Zr$_{2}$CuSi$_{4}$ (Cmcm, orthorhombic), (041) surface by r²SCAN+rVV10 => specific surface energy 2.0 J m⁻²
Ga$_{3}$PSe$_{3}$ (Pmn2$_{1}$, orthorhombic) by DFT-HSE06 => larger of the average electron and hole effective masses in HSE06 0.77 m_0
Zr$_{4}$GaN$_{2}$ (Cmcm, orthorhombic), (023) surface by DFT-r2SCAN => work function φ 3.4 eV
CuHgSe$_{2}$ (P2$_{1}$/c, monoclinic) by DFT-r2SCAN => mass density 7.87 g/cc, energy relative to the most stable decomposition products 112 meV/atom, cohesion energy 2.47 eV atom⁻¹, electronic density of states at the Fermi level N(E$_{F}$) 0.03 per eV per atom
rocksalt tin antimonide (Fm$\bar{3}$m, cubic), (110) surface by DFT-r2SCAN => work function φ 4.5 eV
Na3SbS3 (P213), (301) surface by r²SCAN+rVV10 => specific surface energy 0.5 J m⁻²
Tm3Cu4Ge4 (Immm) by DFT-r2SCAN => mass density 9.41 g/cc, energy relative to the most stable decomposition products -35 meV/atom, electronic density of states at the Fermi level N(E$_{F}$) 0.19 per eV per atom
Hf3SnO8 (P2) by Boltzmann equation in r²SCAN => ratio of coherence conductivity κ$_{c}$ to total lattice thermal conductivity κ$_{L}$ at 300 K (BTE with the r2SCAN functional) 2.68 %, ratio of largest to smallest principal lattice thermal conductivity at 300 K from the phonon Boltzmann equation at the r²SCAN level 1.55, lowest directional κ$_{L}$ at 300 K (r2SCAN, phonon BTE) 8.49 W/(m·K), mean relative phonon linewidth at 300 K (r2SCAN) 1.3 %, average κ$_{L}$ at 300 K (BTE, r2SCAN) 11.41 W/(m·K)